* Sc3Cd2In in P4/mmm: LAK density of states within about 0.2 eV of the Fermi level 0.799 states/eV per atom
* ordered ScZnSi0.5Ge0.5 in P-6m2: DFT (PBEsol) density of states within about 0.2 eV of the Fermi level 0.416 states/eV per atom
* La5As4Bi in I4/mmm, -2% uniaxial strain along [110]: r2SCAN meta-GGA density of states within about 0.2 eV of the Fermi level 0.056 states/eV per atom, energy relative to the unstrained cell 6.025 meV/atom, uniaxial stress, positive in tension -3.208 GPa
* ordered MnCo2Si0.5Ge0.5 in P4/mmm, under biaxial strain of +2% in the (001) plane, other dimensions fixed: r2SCAN meta-GGA density of states within about 0.2 eV of the Fermi level 0.320 states/eV per atom, spin polarisation near the Fermi level 80.79 %, largest spin moment on one atom 3.347 μB, energy relative to the unstrained cell 12.83 meV/atom, mean in-plane stress, positive in tension 8.937 GPa
* Hf2V3Rh in R-3m, (0001) biaxial strain, ε = -0.5%: DFT (PBEsol) density of states within about 0.2 eV of the Fermi level 0.720 states/eV per atom, energy relative to the unstrained cell 0.583 meV/atom, mean in-plane stress, positive in tension -1.161 GPa
* D022 NbPd3, (110) biaxial strain, ε = -1.5%: MS0 density of states within about 0.2 eV of the Fermi level 0.416 states/eV per atom, mean Fermi velocity 4.811 10⁵ m/s
* ordered Ge2.5Si0.5C2 in Cm: DFT (PBEsol) density of states within about 0.2 eV of the Fermi level 0.218 states/eV per atom
* MgCd2SnO4 in Imm2, at 10 GPa: BEEF-vdW density of states within about 0.2 eV of the Fermi level 0.089 states/eV per atom
* Sc3Pd2Al4 in P-6: DFT (PBEsol) density of states within about 0.2 eV of the Fermi level 0.374 states/eV per atom, shear modulus (Hill average) 54.33 GPa, Young's modulus (Hill average) 139.1 GPa, elastic constant C11 182.9 GPa, elastic constant C12 59.38 GPa, elastic constant C13 90.24 GPa
* Ti2MnIr2PdAl2 in P-4m2: WC density of states within about 0.2 eV of the Fermi level 0.326 states/eV per atom
* HfSe3 in P21/m, -3% biaxial strain in the (001) plane: r2SCAN meta-GGA density of states within about 0.2 eV of the Fermi level 0.086 states/eV per atom
* Zn2Pb2SnSe5 in I4/mmm, at 4 GPa: DFT (PBEsol) density of states within about 0.2 eV of the Fermi level 0.174 states/eV per atom
* YPd4Cu2Si in R-3m, -1.5% biaxial strain in the (0001) plane: WC density of states within about 0.2 eV of the Fermi level 0.460 states/eV per atom
* ZrNbMnFe in F-43m: DFT-LDA density of states within about 0.2 eV of the Fermi level 0.542 states/eV per atom, mean Fermi velocity 2.481 10⁵ m/s
* LiEuBi in P63/mmc, in the unit cell of LiBaBi: r2SCAN meta-GGA (remark: doubtful) density of states within about 0.2 eV of the Fermi level 0.248 states/eV per atom
* Hf3Zr3GeSi2 in P-62m, in the unit cell of Hf3Ti3GeSi2: DFT (PBEsol) density of states within about 0.2 eV of the Fermi level 0.792 states/eV per atom, shear modulus (Hill average) 82.02 GPa, Young's modulus (Hill average) 217.8 GPa, elastic constant C11 314.8 GPa, elastic constant C12 165.9 GPa, elastic constant C13 169.8 GPa